Calculated properties

formula, space group, functional, shear modulus of elasticity [GPa], Young's modulus of elasticity [GPa]
Zr₅Cs₄O₁₂, #164, r²SCAN+rVV10, 46, 118
GeSb2Br2, P-3m1, r²SCAN+rVV10, 12, 30
Cu₄Ni₃CoV₄, #2, r²SCAN, 67, 178
Ta7Sb2O, I4/mmm, r²SCAN, 32, 85
NbSnBaKO₆, #216, r²SCAN, 108, 268
Nb₂TiB₆, #166, r²SCAN, 238, 552
NiO₂, #141, r²SCAN+U, 40, 110
ordered spinel Mn₃NiLi₂O₈, -, r²SCAN, 74, 189
Mn₂Li₂RbSiAs, #129, r²SCAN, 23, 53
MoTa₂S₆, #193, r²SCAN, 26, 64
W₃Te₄, #148, r²SCAN+rVV10, 18, 48
YNaBr₄, #13, r²SCAN, 8, 22
PtTe, R-3m, r²SCAN+D4, 28, 74
MoHg₉Tl₃K₇S₂₀, #5, r²SCAN+rVV10, 11, 28
K₃Bi₂P₃O₁₂, #15, r²SCAN, 34, 84
Ni₂₅ZrY₄, #65, r²SCAN, 81, 210
TaHfBaRbO₆, #63, r²SCAN, 57, 148
PdNb₂S₄, #166, r²SCAN+rVV10, 35, 90
NiWO4, P2/c, r²SCAN+U, 74.6, 196
Nb3C2S2, P-3m1, r²SCAN, 46, 113
Na₂SrGeSb₂P₆O₂₄, #15, r²SCAN, 37, 90
LiHf3N4, R-3m, r²SCAN, 106, 262
Co₂CrV, #225, r²SCAN, 94, 245
Li3I2Br, Cmc21, r²SCAN+rVV10, 6, 16
Sn₄Sr₃Se, #140, r²SCAN+rVV10, 30, 73
Co₇Fe₃, #123, r²SCAN, 113, 285
ordered WIrIn₀.₇₅Ga₀.₂₅, #215, GGA-PBEsol, 72, 194
Na2Ti5O10, P2/m, r²SCAN, 65, 167
Cs3SeS4, C2/m, r²SCAN+rVV10, 5, 14
NaLi5Au3Sn3, P3m1, r²SCAN+rVV10, 25, 66
Ti7N8, Cmmm, r²SCAN, 179, 439
ordered NaIn₀.₅Ga₀.₅Te₂, #121, r²SCAN+rVV10, 8, 23